Computed values

Within BEEF-vdW against the same structure relaxed again, Sr2Pt in Pnma (compare: structure) is found to have an energy in BEEF-vdW above the lower structure in its try's report of 15 meV per atom. monoclinic uranyl sulfate in P21/c (compare: structure) was studied in BEEF-vdW against the same structure relaxed again (remark: relaxed again to a volume 12% larger than its try's), where its energy in BEEF-vdW above the lower structure in its try's report equals 23 meV per atom.